Simulation summary

Q: What does a learned potential, on a structure that the potential relaxed and DFT didn't give for S4Sc5Zn3 (R-3m)?
A: The equilibrium volume V0 from ML force field relaxation only (no DFT relaxation) is 17.84 Å³/atom, the E_f (MLIP energy and geometry, not DFT-relaxed) is -1.377 eV/atom and the ML-potential decomposition energy (negative if stable, structure relaxed by the potential and not by DFT) is 116 meV atom⁻¹.

Task: estimate the r²SCAN+U result for Ge2O6SrV (Pbcn).
Answer: bulk modulus 96 GPa

Q: What does r²SCAN give for CdNa2O4Si (Pc)?
A: The formation enthalpy is -2.23 eV/atom.

Q: What does r²SCAN give for O3Sr4 (C2/m) (remark: the magnetic order is undecided)?
A: The maximum local moment m_max is 0.09 μB, the μ0M is 0.01 T and the spin polarization ratio at the Fermi energy (absolute value) is 22 %.

Experiment gives MnMoO4 (C2/m) a formation enthalpy of -1192 kJ/mol (298 K).
Q: What does r²SCAN give for wolframite-type MnMoO4?
A: The formation enthalpy is -2.16 eV/atom.

Q: What does derived from r²SCAN and from the RPA on formation and cohesion (on r²SCAN's orbitals) give for STeZn2 (Cm)?
A: The RPA heat of formation per unit volume is 5.21 kJ/cm³.

Task: estimate the r²SCAN result for GeSc6 (P-31m).
Answer: maximum local moment m_max 0.17 μB, μ0M 0.00 T, spin polarization ratio at the Fermi energy (absolute value) 0.00 % and ferromagnetic stabilization energy relative to the lowest competing magnetic order -24 meV per magnetic atom

Q: What does r²SCAN+rVV10 give for Mo2S5 (P1)?
A: The average volume per atom is 19.9 Å³/atom.